Task: estimate the r²SCAN+U+rVV10 result for Cs2Ag2MnBr6 (#166).
Answer: volume 33 Å³ per atom

Task: estimate the DFT (r2SCAN) result for V2MoMnB4 (Pmm2).
Answer: DOS(E_F) 0.33 per eV per atom

Task: estimate the DFT (r2SCAN) result for PdAu6Sn (#187).
Answer: shortest Au–Au bond length 2.88 Å, minimum Au–Sn interatomic distance 2.92 Å and minimum Pd–Au interatomic distance 2.92 Å

Task: estimate the DFT (r2SCAN) result for CoRh6Pt (#12).
Answer: volume 14 Å³ per atom

Task: estimate the DFT (r2SCAN) result for Ca2Au2In3 (#12).
Answer: volume-normalized absorption cross section of a small nanosphere in water (400–700 nm) 19 μm²/μm³ and volume-normalized absorption cross section of a small nanosphere in water (700–1350 nm) 4.4 μm²/μm³

Task: estimate the DFT (r2SCAN) result for Cs3ScV2O8 (#164).
Answer: E(VB) − E(VB−1) 0.00 eV

Task: estimate the DFT (r2SCAN) result for Pd4AuIn (C2/m).
Answer: volume-normalized absorption cross section of a small nanosphere in water (400–700 nm) 21 μm²/μm³ and volume-normalized absorption cross section of a small nanosphere in water (700–1350 nm) 5.4 μm²/μm³

Task: estimate the DFT (r2SCAN) result for Hf2IrZn (#11).
Answer: average imaginary part of the interband relative permittivity (800–2500 nm) 34

Task: estimate the r²SCAN+SOC result for Bi2Ge3O9 (#176).
Answer: valence-band spin splitting Δ_v 0.00 meV, linear spin-splitting coefficient for holes 0.00 eV Å, spin-splitting energy ΔE (CB) 0.00 meV and CB spin-splitting coefficient α 0.00 eV Å

Q: What does r²SCAN+rVV10 give for KTl5Br6 (#12)?
A: The elastic constant C11 is 31.2 GPa, the elastic constant C12 is 12.9 GPa, the elastic constant C13 is 19.7 GPa, the elastic constant C22 is 30.7 GPa, the elastic constant C23 is 19.6 GPa and the elastic constant C33 is 24.3 GPa.

Q: What does DFT (r2SCAN) give for Mg6ZnBi (#38)?
A: The electric field gradient V_zz at Zn is 4.10 ×10²¹ V/m², the electric field gradient asymmetry η at the zinc nucleus is 0.27, the absolute value of eQV_zz/h at the zinc nucleus is 12.1 MHz, the highest Zn NQR frequency is 3.58 MHz, the electric field gradient V_zz at Bi is -7.31 ×10²¹ V/m² and the electric field gradient asymmetry η at the bismuth nucleus is 0.25.

Task: estimate the r²SCAN+rVV10 result for Ga2Sn2Se5 (Pna21).
Answer: average net Bader charge per Ga atom 1.06 e, average net Bader charge per Sn atom 0.92 e and average net Bader charge per Se atom -0.79 e

Task: estimate the r²SCAN+rVV10 result for AgBi (#11).
Answer: electric field gradient V_zz at Ag 2.14 ×10²¹ V/m², electric field gradient asymmetry η at the silver nucleus 0.73, electric field gradient V_zz at Bi -5.78 ×10²¹ V/m², electric field gradient asymmetry η at the bismuth nucleus 0.73, absolute value of eQV_zz/h at the bismuth nucleus 59.0 MHz and highest Bi NQR frequency 9.39 MHz

Task: estimate the DFT (r2SCAN) result for Sc6WO12 (#148).
Answer: effective mass of holes in the a–b plane 4.1 m0 and hole mass parallel to the c-axis 1.3 m0

Q: What does r²SCAN+rVV10 give for FeV2Se5 (#63)?
A: The maximum local spin magnetic moment μ_spin within a sphere is 3.01 Bohr magnetons and the min E(other magnetic orders) − min E(altermagnetic orders) is -132 meV per magnetic atom.

Task: estimate the hybrid DFT (HSE06) result for Na2MnCrTe4 (#10).
Answer: calculated band-gap energy 0.0 eV